* Al2Zn3Te6(02-21) in R3, rhombohedral: r2SCAN surface energy γ 0.4 J m-2
* AlZnON in Pmn21, orthorhombic: r2SCAN ion-clamped dielectric constant (r²SCAN) 4.09
* Heusler SnVCo2: r2SCAN magnetic moment 0.8 Bohr magnetons per atom; vs lab value: saturation moment per atom 0.3 μB (L2_1)
* Zn3PtSr2 in Cm, monoclinic: r2SCAN volume 24 Å^3/atom
* Pt3Ge(11-1) in C2/m, monoclinic: r2SCAN surface energy γ 1.4 J m-2
* eulytite (Bi4Si3O12): an optimally tuned hybrid (PBE-based, with a spin-orbit correction) offset of the lowest direct gap above the band gap, calculated with the optimally tuned hybrid 0.07 eV
* Pd5La(21-30) in P6/mmm, hexagonal: r2SCAN surface energy γ 1.5 J m-2
* Sc15HfW16N48 in P1: r2SCAN volume 12 Å^3/atom
* SnPtSr in Pnma, orthorhombic: r2SCAN density 9.11 g cm⁻³, E_compound − E_competing phases -36 meV per atom, cohesive energy (E_coh) 4.51 eV atom⁻¹, electronic DOS g(EF) 0.39 per eV per atom
* AgYTe2 in P-421m, tetragonal, V_Ag^0 defect, Ag-rich: r2SCAN formation enthalpy 0.5 eV
* Rh3Cr in Pm-3m, cubic: r2SCAN magnetic moment 0.0 Bohr magnetons per atom
* AgKS(100) in Pnma, orthorhombic: r2SCAN surface energy γ 0.2 J m-2